With LAK on r²SCAN geometries, we obtain for P6_3mc GaN with a substitutional F_N concentration of 6.1×10²⁰ cm⁻³ (1.39% of N sites) (periodic array of neutral dopants, undoped r2SCAN lattice, site symmetry m, no SOC) (remark: not checked against measurements; another form is close in energy, and other methods may prefer it) a CB group velocity divided by that of the pristine host, corrected for supercell folding and taken at the level one electron per impurity atom would reach of 0.91, a Bloch spectral weight of the unfolded CB where EF would lie if each dopant donated one electron of 89 %, a F contribution to the conduction band at the energy reached by filling it with one electron per dopant of 0.5 % and a conduction-band character from the original atom on the dopant site before substitution, at the one-electron-per-dopant Fermi level of 0.9 %.
With LAK on r²SCAN+rVV10 geometries, we obtain for 2H-MoTe2 (P63/mmc) with Se on 2.08% of the Te sites (5.4×10²⁰ cm⁻³) (bulk layered crystal, periodic array of neutral dopants, at the undoped r2SCAN+rVV10 lattice, no spin-orbit coupling) (remark: not checked against measurements) a CB group velocity divided by that of the pristine host, corrected for supercell folding and taken at the level one electron per impurity atom would reach of 0.99, a Bloch spectral weight of the unfolded CB where EF would lie if each dopant donated one electron of 98 %, a Se contribution to the conduction band at the energy reached by filling it with one electron per dopant of 0.4 % and a conduction-band character from the original atom on the dopant site before substitution, at the one-electron-per-dopant Fermi level of 0.5 %.
Calculations on heavily doped CdTe (F-43m) with 3.12% substitution of Te by Br ([Br] = 4.5×10²⁰ cm⁻³) (without spin-orbit coupling, r2SCAN+rVV10 cell size and shape kept as before doping, periodically spaced neutral dopants) with TASK on r²SCAN geometries (remark: not checked against measurements) yield a Fermi velocity relative to that of the undoped band, corrected for supercell zone folding of 0.98, a Bloch spectral weight of the unfolded band at the Fermi level EF of 89 %, a Br contribution to the band at the Fermi level of 2.1 % and a contribution of the replaced host atom to the band at the Fermi surface before doping of 1.5 %.
Calculations on Zn-doped AlSb (F-43m, 6.25% of Al sites substituted, 1.1×10²¹ cm⁻³) (without spin-orbit coupling, r2SCAN+rVV10 cell size and shape kept as before doping, periodically spaced neutral dopants) with r²SCAN (remark: not checked against measurements) yield a Fermi velocity relative to that of the undoped band, corrected for supercell zone folding of 1.01, a Bloch spectral weight of the unfolded band at the Fermi level EF of 84 %, a Zn contribution to the band at the Fermi level of 3.4 % and a contribution of the replaced host atom to the band at the Fermi surface before doping of 0.9 %.
Calculations on cubic BN (F-43m) with Sn at 3.12% of the B positions and a dopant density of 2.7 × 10²¹ /cm³ (periodic neutral impurities, r2SCAN lattice of the undoped host, spin-orbit coupling neglected) with HSE06 on r²SCAN geometries (remark: not checked against measurements) yield a Fermi velocity relative to that of the undoped band, corrected for supercell zone folding of 0.96, a Bloch spectral weight of the unfolded band at the Fermi level EF of 91 %, a Sn contribution to the band at the Fermi level of 10 % and a contribution of the replaced host atom to the band at the Fermi surface before doping of 1.9 %.
With TASK on r²SCAN geometries, we obtain for heavily doped BAs (F-43m) with 1.56% substitution of As by Te ([Te] = 5.7×10²⁰ cm⁻³) (periodic neutral impurities, r2SCAN lattice of the undoped host, spin-orbit coupling neglected) (remark: not checked against measurements) a Fermi velocity relative to that of the undoped band, corrected for supercell zone folding of 0.99, a Bloch spectral weight of the unfolded band at the Fermi level EF of 95 %, a Te contribution to the band at the Fermi level of 4.7 % and a contribution of the replaced host atom to the band at the Fermi surface before doping of 0.9 %.
Calculations on heavily As-doped diamond (Fd-3m, doping concentration 2.8 × 10²¹ cm⁻³, 1.56% of C lattice sites) (periodic neutral impurities, r2SCAN lattice of the undoped host, spin-orbit coupling neglected) with LAK on r²SCAN geometries (remark: not checked against measurements) yield a Fermi velocity relative to that of the undoped band, corrected for supercell zone folding of 0.95, a Bloch spectral weight of the unfolded band at the Fermi level EF of 94 %, an As contribution to the band at the Fermi level of 8.5 % and a contribution of the replaced host atom to the band at the Fermi surface before doping of 1.6 %.
Calculations on 2H-stacked WS2 (P63/mmc) in which chlorine substitutes for 1.56% of the sulfur atoms (impurity density 5.7×10²⁰ cm⁻³) (bulk layered, fixed cell of the undoped crystal (r2SCAN+rVV10), periodic neutral dopants, mirror-only m site, SOC excluded) with r²SCAN on r²SCAN+rVV10 geometries (remark: not checked against measurements; another form is close in energy, and other methods may prefer it) yield a CB group velocity divided by that of the pristine host, corrected for supercell folding and taken at the level one electron per impurity atom would reach of 0.88, a Bloch spectral weight of the unfolded CB where EF would lie if each dopant donated one electron of 90 %, a Cl contribution to the conduction band at the energy reached by filling it with one electron per dopant of 1.6 % and a conduction-band character from the original atom on the dopant site before substitution, at the one-electron-per-dopant Fermi level of 0.3 %.
With LAK on r²SCAN geometries, we obtain for As-doped InP (F-43m, 6.25% of P sites substituted, 1.2×10²¹ cm⁻³) (without spin-orbit coupling, r2SCAN+rVV10 cell size and shape kept as before doping, periodically spaced neutral dopants) (remark: not checked against measurements) a CB group velocity divided by that of the pristine host, corrected for supercell folding and taken at the level one electron per impurity atom would reach of 1.01, a Bloch spectral weight of the unfolded CB where EF would lie if each dopant donated one electron of 99 %, an As contribution to the conduction band at the energy reached by filling it with one electron per dopant of 2.2 % and a conduction-band character from the original atom on the dopant site before substitution, at the one-electron-per-dopant Fermi level of 2.6 %.
Calculations on Zn2SnO4 (P4122) with W on 12.5% of the Zn sites (3.1×10²¹ cm⁻³) (periodic array of neutral dopants, site beside 6 O, at the undoped r2SCAN lattice, site symmetry 2, no spin-orbit coupling) with HSE06 on r²SCAN geometries (remark: not checked against measurements) yield a Fermi velocity relative to that of the undoped band, corrected for supercell zone folding of 0.97, a Bloch spectral weight of the unfolded band at the Fermi level EF of 96 %, a W contribution to the band at the Fermi level of 2.1 % and a contribution of the replaced host atom to the band at the Fermi surface before doping of 1.8 %.
With r²SCAN, we obtain for R3m InGaZnO4 with Ta substituted for 4% of the In atoms (4.9×10²⁰ cm⁻³) (layered Ga/Zn ordering, periodically repeated neutral impurities, r2SCAN lattice of the pure host crystal, spin-orbit coupling not included) (remark: not checked against measurements) a Fermi velocity relative to that of the undoped band, corrected for supercell zone folding of 0.81, a Bloch spectral weight of the unfolded band at the Fermi level EF of 84 %, a Ta contribution to the band at the Fermi level of 9.0 % and a contribution of the replaced host atom to the band at the Fermi surface before doping of 1.2 %.
With r²SCAN, we obtain for As-doped GaN (P63mc, 6.25% of N sites substituted, 2.7×10²¹ cm⁻³) (periodic neutral impurities, r2SCAN lattice of the undoped host, spin-orbit coupling neglected) (remark: not checked against measurements) a CB group velocity divided by that of the pristine host, corrected for supercell folding and taken at the level one electron per impurity atom would reach of 0.99, a Bloch spectral weight of the unfolded CB where EF would lie if each dopant donated one electron of 74 %, an As contribution to the conduction band at the energy reached by filling it with one electron per dopant of 0.6 % and a conduction-band character from the original atom on the dopant site before substitution, at the one-electron-per-dopant Fermi level of 4.1 %.